1. AlN, Va_N–Va_Al center, ground-state structure at each charge state q: DFT-HSE06 (remark: not checked against measurements) relaxation volume (charge -2, Fermi level at the valence band top) 1.7 Å³, relaxation volume (charge -2, Fermi level at the conduction band bottom) -12.3 Å³, slope of the formation energy with tensile biaxial strain in the (001) plane (charge -2, Fermi level at the valence band top) -293 meV/%, slope of the formation energy with tensile strain under uniaxial stress along [100] (charge -2, Fermi level at the valence band top, minimum over orientations) -114 meV/%, slope of the formation energy with tensile strain under uniaxial stress along [100] (charge -2, Fermi level at the valence band top, maximum over orientations) -85 meV/%
2. monoclinic HfO2 in P2_1/c, No. 14, F_O defect, ground-state structure at each charge state q: DD-r2SCAN (remark: not checked against measurements) relaxation volume (charge +1, Fermi level at the valence band top) -0.5 Å³, relaxation volume (charge +1, Fermi level at the conduction band bottom) 0.7 Å³, slope of the formation energy with tensile biaxial strain in the (001) plane (charge +1, Fermi level at the valence band top) 12 meV/%, slope of the formation energy with tensile strain under uniaxial stress along [100] (charge +1, Fermi level at the valence band top) 33 meV/%
3. zinc-blende GaAs in F-43m, N on As's site next to a vacancy of As, in the lowest form on its migration path: DD-r2SCAN (remark: a rival form or path lies close; the same calculation in r2SCAN missed its lab check) relaxation volume (charge +1, Fermi level at the valence band top) -35.2 Å³, relaxation volume (charge +1, Fermi level at the conduction band bottom) -17.0 Å³
4. Al in Fm-3m, Re on Al's site: DFT-r2SCAN relaxation volume (216-site supercell) -6.5 Å³, distance from the defect atom to the nearest Al atom 2.75 Å
5. ordered Hf0.5Zr0.5O2 in Pc, No. 7, H_i–H_i center, ordered phase of the alloy, minimum-energy defect configuration at each q: DD-r2SCAN (remark: the pair may not be bound; not checked against measurements) relaxation volume (charge +2, Fermi level at the valence band top) 3.9 Å³, relaxation volume (charge +2, Fermi level at the conduction band bottom) 8.3 Å³, slope of the formation energy with tensile biaxial strain in the (001) plane (charge +2, Fermi level at the valence band top) -76 meV/%, slope of the formation energy with tensile strain under uniaxial stress along [100] (charge +2, Fermi level at the valence band top) -75 meV/%
6. IrAl in Pm-3m, No. 221, Va_Ir defect: DFT-r2SCAN relaxation volume (216-site supercell) -6.2 Å³, distance from the vacant site to the nearest Al atom 2.45 Å
7. β-Si3N4, O_N–O_N center, ground-state structure at each charge state q: DFT-r2SCAN (remark: the pair may not be bound; not checked against measurements) relaxation volume (charge +2, Fermi level at the valence band top) -2.1 Å³, relaxation volume (charge +2, Fermi level at the conduction band bottom) 2.5 Å³, slope of the formation energy with tensile biaxial strain in the (001) plane (charge +2, Fermi level at the valence band top) 61 meV/%, slope of the formation energy with tensile strain under uniaxial stress along [100] (charge +2, Fermi level at the valence band top) 18 meV/%
8. 4H-SiC, Va_Si–Bi_Si center, at the lowest point of the migration energy curve: DFT-PBEsol (remark: a rival form or path lies close; not checked against measurements) relaxation volume (charge -2, Fermi level at the valence band top) 4.6 Å³, relaxation volume (charge -2, Fermi level at the conduction band bottom) 4.3 Å³
9. Si in Fd-3m, No. 227, Pb substituting for Si at an intrinsic stacking fault (ISF) on (111), charge state 0: r2SCAN (VASP) relaxation volume (far from the fault) 14.2 Å³
10. bixbyite In2O3, Va_O–C_O center, ground-state structure at each charge state q: DFT-HSE06 (remark: not checked against measurements) relaxation volume (charge 0) 8.9 Å³, slope of the formation energy with tensile biaxial strain in the (001) plane (charge 0, minimum over orientations) -157 meV/%, slope of the formation energy with tensile biaxial strain in the (001) plane (charge 0, maximum over orientations) -53 meV/%, slope of the formation energy with tensile strain under uniaxial stress along [110] (charge 0, minimum over orientations) -61 meV/%, slope of the formation energy with tensile strain under uniaxial stress along [110] (charge 0, maximum over orientations) -8 meV/%
11. WC-type TaN, Cu_Ta defect: DFT-PBEsol (remark: not checked against measurements) relaxation volume -1.6 Å³, slope of the formation energy with tensile biaxial strain in the (001) plane -42 meV/%, slope of the formation energy with tensile strain under uniaxial stress along [100] -15 meV/%
12. Ta2Si in I4/mcm, No. 140, Ta_Si defect: DFT-r2SCAN relaxation volume (96-site supercell) 10.1 Å³, Bader charge of the antisite Ta atom -0.57 e